{"compound": "orthorhombic LaTaO4", "method": "DD-r2SCANH with spin-orbit coupling", "theoretical E_g [eV]": 5.64}
{"compound": "Ba3NiNb2O9", "space_group": "P-3m1, no. 164", "method": "HSE06", "theoretical E_g [eV]": 4.29}
{"compound": "MgIrB", "space_group": "Pnma, no. 62", "method": "r2SCAN+rVV10", "theoretical E_g [eV]": 0.00}
{"compound": "Na3TcN3", "space_group": "P21/c, no. 14", "method": "HSE06", "theoretical E_g [eV]": 2.35}
{"compound": "alumotantite (AlTaO4)", "method": "evGW0", "theoretical E_g [eV]": 5.80}
{"compound": "Zn3TeSe2", "space_group": "Cc, no. 9", "method": "G0W0 with spin-orbit coupling", "theoretical E_g [eV]": 2.39}
{"compound": "In8GeSi7O28", "space_group": "Cm, no. 8", "method": "B3LYP", "theoretical E_g [eV]": 4.70}
{"compound": "K2CuNbSe4", "space_group": "Fddd", "method": "an optimally tuned hybrid with spin-orbit coupling", "theoretical E_g [eV]": 3.05}